Compound, Space group, Case, Theory, Remark, Result
CaPbCu4O6, P21/m, -, r2SCAN meta-GGA, -, cell volume per atom 13.2 Å^3/atom
Li4Co7O16, P21, -, PBEsol+SOC, -, largest local magnetic moment (spin contribution) 2.623 Bohr magnetons; maximum absolute m_orb over all atomic sites 0.096 Bohr magnetons
PtPd2Al, Fmmm, +1% uniaxial strain along [100], r²SCAN-L, -, density of states within about 0.2 eV of the Fermi energy 0.548 states/eV per atom
Sn2Zn3Se2Te3, Imm2, -, DFT (PBEsol), -, ΔEf -0.25 eV/atom
Cs6GaBAs4, C2, -, HSE06 hybrid DFT, -, me* 0.34 m0
Pb6MoW3O18, R3, on the lattice of Ba6MoW3O18, r2SCAN meta-GGA, -, "average nearest-neighbor distance 1.988 Å; ⟨dNN⟩ (Pb site, 12-fold coordination) 3.001 Å"
VCu2Ge, I4/mmm, +1% uniaxial strain along [110], r2SCAN meta-GGA, -, computed bandgap energy 0.00 eV
Ta3MoN2, P3m1, -, r2SCAN meta-GGA, -, density of states within about 0.2 eV of the Fermi energy 0.500 states/eV per atom
Pd4Ag5, C2/m, -, PET-MAD-S 1.6 (machine-learned potential), without LO-TO splitting, highest-frequency Γ mode without LO–TO splitting 183 1/cm
RbZnCO3F, P-6m2, -, HSE06@PBE, -, computed bandgap energy 2.75 eV
Mn4Pt4Ni, I4/mmm, -, HSE12s, not the ground state, density of states within about 0.2 eV of the Fermi energy 0.374 states/eV per atom; near-EF spin polarization -33.59 %; largest local magnetic moment (spin contribution) 4.288 Bohr magnetons
Co4Ag3, R-3m, +0.75% uniaxial strain along [11-20], r2SCAN meta-GGA, -, unit-cell parameter c 46.20 Å; mass density 9.668 g/cm³; average nearest-neighbor distance 2.510 Å; shortest Ag nearest-neighbour distance 2.677 Å; maximum first-shell bond length around silver 2.971 Å; average Poisson strain -0.254 %